{"compound": "AsOF", "space_group": "#4", "system": "+1% biaxial strain parallel to (010)", "method": "HSE06+BSE", "lowest direct exciton binding energy [eV]": 1.275, "first bright exciton energy EX [eV]": 4.376, "n(589 nm) with excitonic effects": 1.943}
{"compound": "Fe₃Mn", "space_group": "#10", "method": "LDA (VWN)", "DOS within ~0.2 eV of EF [states/eV per atom]": 1.156, "average vF [10⁵ m/s]": 2.570, "spin polarisation near the Fermi level [%]": 38.87, "maximum local spin moment [Bohr magnetons]": 2.092}